Q: What does RPBE//r2SCAN+rVV10 give for the reaction C4H9S* → C4H9* + S* at a full inhibitor layer of butanethiol (bound by BuSH → C4H9S* + ½ H2; 5.9 per nm²) on pristine Mo(110) (A = 1.54 nm² per cell) (remark: r2SCAN+rVV10 missed its lab check on layers' densities and losses; the products may lie far above their lowest places)?
A: The E_rxn, adsorbed final state is 0.48 eV.

Q: What does CCSD(T)//ωB97X-D3(BJ) give for the gas-phase dissociative electron attachment e⁻ + GeMe(OH) → GeMe + OH⁻ (remark: not checked against measurements)?
A: The thermodynamic energy threshold E_thr at 0 K is 2.66 eV.

Q: What does harmonic transition-state theory on RPBE//rev-vdW-DF2 give for the reaction CH3Br* → CH3* + Br* on Al/Sc-terminated Al3Sc(111)?
A: The base-10 logarithm of the forward reaction rate constant in s⁻¹ at 200 °C is 9.7, the base-10 logarithm of the forward reaction rate constant in s⁻¹ at 300 °C is 10.5, the base-10 logarithm of the forward reaction rate constant in s⁻¹ at 400 °C is 11.0, the log10 kb (s⁻¹ per site, unit coverages) at 300 °C is -1.6 and the log10 of the reactive sticking coefficient at 300 °C is -3.6.

Task: estimate the PBEsol ΔSCF on r2SCAN+rVV10 geometries result for a C atom (in C7H13N2Zr; bonded to 3 H and N; one of 2 alike) of the adsorbed product of the step N-Zr(C5H5)(NMe2)2* + NH3 → N-Zr(C5H5)(NH2)(NMe2)* + HNMe2 (earlier: ZrCp(NMe2)3 binds at N-H and loses NMe2 as HNMe2) on β-Si3N4(0001) termination carrying 6.0 NH2 + 6.0 NH per nm² (surface coverage 0.67 nm⁻²) (remark: its lab check passed, but had no case like this; the product may have lower forms).
Answer: binding energy Eb of the carbon 1s level with respect to the vacuum level of the surface without adsorbates (calibrated to one measured line) 289.68 eV

Task: estimate the r2SCAN+rVV10 result for a T-phase (P42/nmc) HfO2 (001) film with 6 layers of metal ions and vacuum on both sides (top and bottom surfaces each with 2 NH3 added per 25 Å², Miller indices of the 3.6 × 3.6 × 5.2 Å cell) (remark: not checked against measurements; it may have no barrier to the lower form; only metastable).
Answer: E_surf (mean of both faces, relative to the crystal and free NH3 at 0 K) 0.59 J/m², energy with respect to the bulk monoclinic (P21/c) phase and isolated NH3 at 0 K 283.3 meV per cation, average adsorption energy E_ads per NH3 molecule, referenced to the clean slab (negative if favourable) -0.941 eV and relative energy (vs. this slab's lowest-energy structure found) 108 meV per cation

Q: What does transition-state theory on r2SCAN+rVV10 give for the reaction Ru(tmm)(CO)3 → Ru(tmm)(CO)2* + CO* (Ru(tmm)(CO)3 = tricarbonyl(trimethylenemethane)ruthenium) at a full inhibitor layer of benzotriazole (bound by benzotriazole → C6H4N3* + ½ H2; 4.7 per nm²), less one molecule per cell, on bare Cu(111) (1.48 nm² cell, gas at 10 Pa) (remark: not checked against measurements; the inhibitors move aside, over an unknown barrier; the product can fall back, so it assumes a further step that takes 1 s; with estimated vibrations)?
A: The log10 of the net rate per site in s⁻¹ at 150 °C, ignoring competing reactions is -27.9, the log10 of the net rate per site in s⁻¹ at 250 °C, ignoring competing reactions is -25.1 and the log10 of the net rate per site in s⁻¹ at 350 °C, ignoring competing reactions is -23.2.

Q: What does r²SCAN give for vacancy-compensated Er-doped Pca2₁ Hf0.5Zr0.5O2, Er on 6.25% of cation sites and vacancies on 1.56% of O sites (film orientation (001), 0% biaxial strain, Hf15Zr15Er2O63 simulation cell, one quasi-random structure) (remark: not checked against measurements)?
A: The direction-averaged clamped-strain static permittivity is 23.5, the static dielectric constant normal to the film at fixed strain is 25.2, the one third of the trace of the optical dielectric tensor is 4.80, the εa at fixed strain (static, long axis) is 20.3, the static relative permittivity εr along the b axis at constant strain is 24.9 and the clamped static relative permittivity along the polar axis c is 25.2.

Q: What does PBEsol ΔSCF on r2SCAN+rVV10 geometries give for a C atom (bonded to O and Mo; one of 4 alike) of intact adsorbed Mo(CO)6 on bare NiAl(110) (coverage 1.08 per nm²) (remark: its lab check passed, but had no case like this; at best metastable, as a reacted form is lower)?
A: The C 1s binding energy (referenced to the Fermi level, calibrated to one measured line) is 286.26 eV.

Q: What does CCSD(T)//PBE0-D3(BJ) give for the gas-phase reaction Al(vinyl)3 → Al(vinyl)2 + vinyl (remark: not checked against measurements)?
A: The BDE_298 is 385.8 kJ mol⁻¹.

Q: What does a collision-limit estimate on PBE0-D3(BJ) give for the gas-phase reaction LiCl → Li + Cl (remark: not checked against measurements)?
A: The common logarithm of an upper bound on the high-pressure-limit rate constant in s⁻¹ at 200 °C is -34.8, the common logarithm of an upper bound on the high-pressure-limit rate constant in s⁻¹ at 300 °C is -26.1 and the common logarithm of an upper bound on the high-pressure-limit rate constant in s⁻¹ at 400 °C is -20.0.

Task: estimate the r2SCAN + transition-state theory result for oxygen vacancy in amorphous Ga–Zn–O (Ga:Zn = 2:1) (168-atom cell, configuration 2) (remark: a learned potential made the glass; not checked against measurements).
Answer: log10 D (cm²/s) at 100 °C, q = +2 -21.3, log10 D (cm²/s) at 200 °C, q = +2 -16.6, log10 D (cm²/s) at 300 °C, q = +2 -13.6 and log10 D (cm²/s) at 400 °C, q = +2 -11.5

Task: estimate the r²SCAN result for an O atom (bonded to 1 In, 1 Ga and 1 Zn; 3.62 Å from the defect) at an O vacancy holding two H (charge 0; as two H on metals; the missing O was bonded to 2 In, 1 Ga and 1 Zn; nearest metals Ga at 1.7 Å, Zn at 2.1 Å, In at 2.5 Å, In at 2.8 Å and Ga at 2.9 Å) in amorphous InGaZnO4 of low density (5.53 g/cm³) (remark: such values missed their lab check; a learned potential made the glass).
Answer: nuclear quadrupole coupling constant C_Q of ¹⁷O 6.00 MHz and quadrupolar asymmetry 0.56